DFT results

[r2SCAN+rVV10] a-SiO2 with 4.1 F/nm², etch step (*O)SiF3 + CF3(g) → *O• + SiF3(CF3)(g) (CF3• breaking the last Si-O back bond, from the Si side; once the site has reacted with 2 HF), site with one Si atom initially bonded to three F (1.56, 1.57, 1.57 Å) and one O (1.60 Å), 1.45 nm² surface cell (remark: this method missed its lab check on barriers; a lower path may exist; one patch of a glass that a learned potential made; one site of one small amorphous model; semilocal DFT tends to lower or remove radicals' barriers; the surface is metastable, as it has a lower form): activation barrier (from the adsorbed state) = 3.10 eV, transition-state energy (relative to the separated reactants) = 2.83 eV